formula; symmetry; case; expt.; functional; remark; result
Cd4H5F3; P-43m; -; -; DFT (PBE); -; conduction-band effective mass 0.32 m₀
BeFeNi2; P4/mmm; -; -; DFT (PBEsol); -; "DOS near E_F (about ±0.2 eV) 0.544 states/eV per atom; ⟨v_F⟩ 4.071 10⁵ m/s; spin polarisation of the electronic states near the Fermi level -25.04 %; maximum site-projected spin moment 2.589 Bohr magnetons"
SnGeSiN4; Pm; substitutional In impurity at the Sn site (In_{Sn}) (site 1 of 2), site fraction 1/4; -; DFT (PBEsol); -; "length of lattice vector a 8.002 Å; length of lattice vector b 3.113 Å; cell parameter along the c axis 8.056 Å; mean distance between the dopant and its 4 nearest neighbours 2.063 Å; change in cell volume per atom -0.208 %"
GeSb2Te4; R3m; -; -; hybrid DFT (HSE06); doubtful: the step to a band edge, which was taken from another method's bands, may not hold here; computed minimum direct band gap 0.355 eV
ZnBeO2; P3m1; substitutional Li impurity at the Be site (Li_{Be}), site fraction 1/9; -; DFT (PBE); doubtful; "total spin moment per cell 0.328 Bohr magnetons; maximum site-projected spin moment 0.048 Bohr magnetons"
LiSbTe2(11-20) surface; P-3m1; 8.5 Å thick layer; -; PET-MAD-S 1.6 (machine-learned potential); -; surface energy per unit area 0.31 J m⁻²
TiZrN(100) surface; Pmn21; 6.3 Å thick layer; -; DFT (PBEsol); -; workfunction 3.10 eV
NiCo(11-20) surface; R-3m; 7.3 Å thick layer; -; DFT-LDA; -; workfunction 4.53 eV
CaZrS3; Pnma; P substituting for S (next to 2 Zr), 1 in 24; -; DFT (PBEsol); -; substitutional energy 2.45 eV
Ni2PAs; P-6m2; (11-20) surface, 8.7 Å film; -; rVV10; doubtful: it includes the strain energy of another functional's geometry; surface energy per unit area 1.08 J m⁻²
CdMgS2; P3m1; -; -; DFT (PBEsol); -; mean atomic volume 23.7 Å3/atom
Ag(0001) surface; R-3m; 14.0 Å thick layer; Ag (Fm-3m): mean surface energy = 1.14 J/m² (crystal-vapor); DFT (PBE); doubtful: it includes the strain energy of another functional's geometry; surface energy per unit area 0.71 J m⁻²
geikielite (TiMgO3); -; neutral Ti on the Mg site (Ti_{Mg}), 40-atom simulation cell, with respect to the elemental phases; -; DFT (PBEsol); -; ΔE_f 0.73 eV
CoI2; P-3m1; 2D sheet, 2-layer slab; -; rev-vdW-DF2; -; "average nearest-neighbor distance 2.649 Å; vertical height h between the lowest and highest atoms 9.197 Å; avg. interlayer spacing 6.287 Å"
SnZrS2TeSe; -; 2D sheet; -; WC; doubtful: it includes the strain energy of another functional's geometry; enthalpy of formation -0.79 eV/atom
CdBeSSe(11-20) surface; R3m; 3.9 Å thick layer; -; PBE0@PBE; -; electron affinity χ 2.78 eV
ZnMgGe2O6; R3; -; -; DFT (PBE); -; enthalpy of formation -1.82 eV/atom
Sn2GeSi7; Cm; neutral Si-site vacancy (V_{Si}) (site 1 of 7), 30-atom supercell; -; DFT (r2SCAN); -; largest displacement magnitude among host-lattice atoms 2.178 Å
MoSSe; P-3m1; sheet, 3 layers; -; HSE06@PBE; -; computed minimum direct band gap 2.236 eV
Ga3AlAs2PSb; Pm; -; -; PET-OMAD-S (machine-learned potential); -; mean atomic volume 23.4 Å3/atom
CaAl2PbSi; P3m1; (11-20) surface, 8.7 Å film; -; DFT (PBE); -; computed minimum direct band gap 0.383 eV
Mo2NbTaO8; P-1; -; -; DFT (PBE); -; mean atomic volume 10.9 Å3/atom
Si2CGe; Pmc21; neutral Ge on the Si site (Ge_{Si}) (site 1 of 2), 32-atom supercell; -; GFN1-xTB (tight binding); -; DOS near E_F (about ±0.4 eV) 0.034 states/eV per atom
Al3CuPt; P3m1; neutral Pt self-interstitial (Pt_{i}), 30-atom simulation cell, with respect to the elemental phases; -; PET-MAD-S 1.6 (machine-learned potential); -; ΔE_f -1.51 eV